Ca$_{2}$H$_{3}$AsO$_{6}$ (#189) by SevenNet-0 (machine-learned potential) (remark: doubtful: the cell is unstable against strain in DFT) => elastic stiffness c11 103.5 GPa, elastic stiffness c12 59.18 GPa, elastic stiffness c13 26.21 GPa, elastic stiffness c33 95.99 GPa, elastic stiffness c44 -18.23 GPa
VNiTe$_{4}$ (#11), +2.4% uniaxial strain along [010] by GGA-PBEsol => electronic DOS in a window of about ±0.4 eV centered on the Fermi energy 0.624 states/eV per atom, strain energy E$_{s}$ 1.833 meV per atom, axial stress under uniaxial loading (tensile positive) 1.066 GPa
GaIn$_{5}$P$_{6}$ (#6), -3% uniaxial strain along [010] by HSE06@PBE => calculated lowest direct band-gap energy E$_{dir}$ 1.419 eV
ScLuSi$_{2}$O$_{7}$ (#15) by r²SCAN => mean atomic volume 12 Å³ per atom
TiZrHfN$_{3}$ (#44) by PBE+rVV10L => electronic DOS in a window of about ±0.2 eV centered on the Fermi energy 0.398 states/eV per atom
GeTi$_{2}$O$_{6}$ (#21) by r²SCAN (remark: doubtful) => electron effective mass 1.64 mₑ
GaLiCs$_{2}$Br$_{6}$ (#123) by SevenNet-l3i5 (machine-learned potential) => elastic stiffness c44 7.64 GPa
MgPb2TeO6 (Fm-3m) by r²SCAN => electron effective mass 0.49 mₑ